Calculated properties

Calculations on N incorporated on the Se sublattice (N_Se) in ordered GeSe0.875S0.125 (space group P-1, triclinic) (lattice site 2i, frac. coords [0.39, 0.41, 0.65]) with r²SCAN+rVV10 with HSE06 band edges (remark: further charges may be stable) yield a no. of unpaired electrons for defect charge 0 of 1 and a no. of unpaired electrons for defect charge -1 of 0.00.
With r²SCAN with HSE06 band edges, we obtain for a native N interstitial (N_i) in GaN (gallium nitride) a no. of unpaired electrons for defect charge +2 of 1, a no. of unpaired electrons for defect charge +1 of 2, a no. of unpaired electrons for defect charge 0 of 1 and a no. of unpaired electrons for defect charge -1 of 0.00.